First-principles data

Compound & Space group & Functional & Result \\
\hline
GaCuLa & No. 12 & DFT-r2SCAN & mean Bader basin volume (La) 23.0 Å³; mean Bader basin volume (Cu) 19.6 Å³; mean Bader basin volume (Ga) 22.0 Å³ \\
Ir$_2$Sc$_2$La & No. 139 & DFT-r2SCAN & mean Bader basin volume (La) 22.8 Å³; mean Bader basin volume (Sc) 11.6 Å³; mean Bader basin volume (Ir) 32.1 Å³ \\
RhKO$_2$ & No. 194 & DFT-r2SCAN & mean Bader basin volume (K) 15.8 Å³; mean Bader basin volume (Rh) 12.8 Å³; mean Bader basin volume (O) 10.8 Å³ \\
Cu$_2$CoFe$_3$P$_6$O$_{24}$ & No. 1 & r²SCAN+U & mean Bader basin volume (Cu) 10.5 Å³; mean Bader basin volume (Co) 7.5 Å³; mean Bader basin volume (Fe) 7.3 Å³; mean Bader basin volume (P) 2.8 Å³; mean Bader basin volume (O) 15.0 Å³ \\
CeKSe$_4$ & No. 125 & r²SCAN+rVV10 & mean Bader basin volume (K) 21.6 Å³; mean Bader basin volume (Ce) 20.3 Å³; mean Bader basin volume (Se) 31.4 Å³ \\
NiYP$_2$ & No. 119 & DFT-r2SCAN & mean Bader basin volume (Y) 14.1 Å³; mean Bader basin volume (Ni) 12.7 Å³; mean Bader basin volume (P) 19.8 Å³ \\
Ir$_6$Ca$_3$P$_5$ & No. 59 & DFT-r2SCAN & mean Bader basin volume (Ca) 12.1 Å³; mean Bader basin volume (Ir) 19.3 Å³; mean Bader basin volume (P) 15.7 Å³ \\
CaY2PdO6 & P21/c & DFT-r2SCAN & mean Bader basin volume (Y) 12.7 Å³; mean Bader basin volume (Ca) 10.7 Å³; mean Bader basin volume (Pd) 10.7 Å³; mean Bader basin volume (O) 13.1 Å³ \\
AlGa$_5$Sc$_6$ & No. 71 & DFT-r2SCAN & mean Bader basin volume (Sc) 12.3 Å³; mean Bader basin volume (Ga) 25.2 Å³; mean Bader basin volume (Al) 24.7 Å³ \\
TiCoLiSe$_3$ & No. 11 & DFT-r2SCAN & mean Bader basin volume (Li) 4.2 Å³; mean Bader basin volume (Co) 12.9 Å³; mean Bader basin volume (Ti) 9.9 Å³; mean Bader basin volume (Se) 32.3 Å³ \\
AcBa$_2$KS$_4$ & No. 10 & r²SCAN+rVV10 & mean Bader basin volume (K) 20.3 Å³; mean Bader basin volume (Ba) 27.6 Å³; mean Bader basin volume (Ac) 25.9 Å³; mean Bader basin volume (S) 37.0 Å³ \\
In$_3$NiMg$_3$Ge$_2$ & No. 189 & DFT-r2SCAN & mean Bader basin volume (Mg) 7.0 Å³; mean Bader basin volume (Ni) 20.7 Å³; mean Bader basin volume (In) 23.6 Å³; mean Bader basin volume (Ge) 32.5 Å³ \\
Rh$_4$Sr$_2$Sb$_3$As & No. 115 & DFT-r2SCAN & mean Bader basin volume (Sr) 18.4 Å³; mean Bader basin volume (Rh) 21.5 Å³; mean Bader basin volume (Sb) 23.6 Å³; mean Bader basin volume (As) 20.4 Å³ \\
Pd8AgBi2 & C2/m & DFT-r2SCAN & mean Bader basin volume (Pd) 16.6 Å³; mean Bader basin volume (Ag) 15.9 Å³; mean Bader basin volume (Bi) 19.4 Å³ \\
GaMg$_3$Sc$_4$ & No. 123 & DFT-r2SCAN & mean Bader basin volume (Sc) 16.6 Å³; mean Bader basin volume (Mg) 25.9 Å³; mean Bader basin volume (Ga) 31.8 Å³ \\
PdCu$_2$Te$_2$Se & No. 12 & DFT-r2SCAN & mean Bader basin volume (Cu) 14.4 Å³; mean Bader basin volume (Pd) 17.7 Å³; mean Bader basin volume (Te) 32.2 Å³; mean Bader basin volume (Se) 27.3 Å³ \\
Al$_3$In$_4$ZnBa$_2$ & No. 115 & DFT-r2SCAN & mean Bader basin volume (Ba) 28.2 Å³; mean Bader basin volume (Zn) 21.4 Å³; mean Bader basin volume (In) 31.1 Å³; mean Bader basin volume (Al) 20.5 Å³ \\
AlGa$_3$Pd$_4$Y$_2$ & No. 115 & DFT-r2SCAN & mean Bader basin volume (Y) 16.0 Å³; mean Bader basin volume (Pd) 23.1 Å³; mean Bader basin volume (Ga) 16.2 Å³; mean Bader basin volume (Al) 9.2 Å³ \\
SnZnAu5 & P4/mmm & DFT-r2SCAN & mean Bader basin volume (Au) 20.6 Å³; mean Bader basin volume (Zn) 10.7 Å³; mean Bader basin volume (Sn) 17.5 Å³ \\
AgPd$_3$Ca$_4$ & No. 25 & DFT-r2SCAN & mean Bader basin volume (Ca) 15.0 Å³; mean Bader basin volume (Pd) 33.2 Å³; mean Bader basin volume (Ag) 32.8 Å³ \\
Co6Al5Ge & Cmmm & DFT-r2SCAN & mean Bader basin volume (Co) 16.5 Å³; mean Bader basin volume (Al) 5.0 Å³; mean Bader basin volume (Ge) 13.3 Å³ \\
BeTa & No. 63 & DFT-r2SCAN & mean Bader basin volume (Ta) 17.1 Å³; mean Bader basin volume (Be) 6.7 Å³ \\
PSe2 & C2/m & r²SCAN+rVV10 & mean Bader basin volume (P) 18.7 Å³; mean Bader basin volume (Se) 26.0 Å³ \\
ZnBaAs & No. 12 & r²SCAN+rVV10 & mean Bader basin volume (Ba) 28.9 Å³; mean Bader basin volume (Zn) 20.8 Å³; mean Bader basin volume (As) 37.0 Å³ \\
AlV$_{12}$As$_3$ & No. 47 & DFT-r2SCAN & mean Bader basin volume (V) 11.8 Å³; mean Bader basin volume (Al) 13.7 Å³; mean Bader basin volume (As) 18.6 Å³ \\
CrSrCsF$_6$ & No. 74 & r²SCAN+U & mean Bader basin volume (Cs) 36.3 Å³; mean Bader basin volume (Sr) 17.0 Å³; mean Bader basin volume (Cr) 7.5 Å³; mean Bader basin volume (F) 15.9 Å³ \\
LaCaSi & No. 62 & DFT-r2SCAN & mean Bader basin volume (Ca) 15.5 Å³; mean Bader basin volume (La) 29.3 Å³; mean Bader basin volume (Si) 41.7 Å³ \\
Ru$_4$Ni$_2$La$_3$ & No. 2 & DFT-r2SCAN & mean Bader basin volume (La) 19.4 Å³; mean Bader basin volume (Ni) 14.7 Å³; mean Bader basin volume (Ru) 18.6 Å³ \\
VF4 & P21/c & r²SCAN+U+rVV10 & mean Bader basin volume (V) 6.6 Å³; mean Bader basin volume (F) 13.4 Å³ \\
Nb$_2$CoO$_6$ & No. 12 & r²SCAN+U & mean Bader basin volume (Co) 9.0 Å³; mean Bader basin volume (Nb) 9.1 Å³; mean Bader basin volume (O) 12.7 Å³ \\
Sr2IrNbO6 & P21/m & DFT-r2SCAN & mean Bader basin volume (Sr) 15.8 Å³; mean Bader basin volume (Ir) 13.0 Å³; mean Bader basin volume (Nb) 8.8 Å³; mean Bader basin volume (O) 12.2 Å³ \\
NiY$_3$Ge$_3$ & No. 12 & DFT-r2SCAN & mean Bader basin volume (Y) 16.4 Å³; mean Bader basin volume (Ni) 16.9 Å³; mean Bader basin volume (Ge) 26.1 Å³ \\